Calculated properties

[transition-state theory on ωB97M(2)//PBE0-D3(BJ) with Lindemann falloff] gas-phase reaction Sc(Me-amd)Cp2 → Sc(CH3NC(CH2)NCH3)Cp + CpH, Me-amd: N,N'-dimethylacetamidinate (remark: the same calculation in ωB97M-V missed its lab check on main-group rates; the saddle lies below the separated products): log10 of the rate coefficient in s⁻¹ at 300 °C with N₂ as bath gas at 100 Pa = -10.7
[PBEsol on r²SCAN+rVV10 geometries] perovskite modification of KTaO₃, coherently strained (001) film, biaxial ε∥ = -1%, P4mm symmetry, referred to pseudocubic axes with b ≥ a (remark: not checked against measurements): mean Z*aa(O) = -3.29 e, ⟨Z*bb⟩ of O = -3.29 e, mean Born effective charge Z*cc of O = -3.18 e
[B3LYP-D4/C-PCM with 12 explicit outer waters] [W(OH)₃(H₂O)₃]+ in water, octahedral, S = 1: average W–O distance to the hydroxo ligands = 1.975 angstrom, mean W–O(water) bond distance = 2.185 angstrom, mean number of solute–H···OH₂ hydrogen bonds to the outer waters = 9, mean number of HOH···solute hydrogen bonds from the outer waters = 5
[r²SCAN+rVV10] bixbyite-type In₂O₃(111) with 6.8 HF per nm² adsorbed on the clean surface, surface area of 1.78 nm² per cell (remark: a rebuilt layer, which a real surface needn't reach): mean QTAIM (Bader) atomic charge in the starting surface, surface O subsequently bonded to 2 added H = -1.24 e, post-modification mean Bader charge of surface O bound to 2 added H = -1.23 e, dbb(O–In), mean over intact back bonds, before modification, surface O bonded to 2 added H = 2.096 angstrom, mean d(O–In) of intact back bonds, post-modification, surface O with 2 added H = 2.182 angstrom
[optB88-vdW//rev-vdW-DF2] N adlayer on the Ir(111) surface, in-plane cell area 1.03 nm²: E_form per adsorbate (mean, 1.0 nm⁻², N₂(g) reference) = -0.26 eV, E_form per adsorbate (mean, 3.9 nm⁻², N₂(g) reference) = -0.16 eV, E_form per adsorbate (mean, 5.8 nm⁻², N₂(g) reference) = 0.02 eV, E_form per adsorbate (mean, 7.8 nm⁻², N₂(g) reference) = 0.22 eV, E_form per adsorbate (mean, 9.7 nm⁻², N₂(g) reference) = 0.44 eV, E_form per adsorbate (mean, 11.6 nm⁻², N₂(g) reference) = 0.62 eV
[r2SCAN meta-GGA] polar orthorhombic ZrO₂ (space group 29) with cation-site Sc at 12.5% and compensating O vacancies on 3.12% of the O sublattice, no applied stress, random alloy modelled by one Zr₂₈Sc₄O₆₂ SQS, single-domain, axis convention: 1 the longest axis, 3 parallel to P on the fluorite-referenced branch (remark: not checked against measurements; the polar phase is strongly distorted; functionals disagree widely): piezoelectric coefficient e33 = -0.40 C/m²
[transition-state theory on r²SCAN+rVV10] Cu₂O(100) with 5.6 bridging OH/nm² (model of native copper oxide), reaction C4H12NSi* + H2O → C4H13NOSi + H* at a full inhibitor layer of bis(dimethylamino)dimethylsilane (bound by SiMe2(NMe2)2 + H* → SiC4H12N* + C2H7N; 1.4 per nm²), A = 1.43 nm², P = 10 Pa (remark: this method missed its lab check on layers' densities and losses; with estimated vibrations): base-10 logarithm of the Arrhenius A factor for reaction from the adsorbed precursor state in s⁻¹ at 250 °C = 11.7, log10 of the first-order rate constant for reaction of the adsorbed species, in s⁻¹, at 250 °C = -4.4
[PBE0-D3(BJ)//ωB97X-D3(BJ)] dissociative ionization of gaseous MoF₅(NCO) by electron impact to give MoF₅ + NCO⁺ + 2 e⁻ (remark: not checked against measurements): thermochemical onset at 0 K = 14.18 eV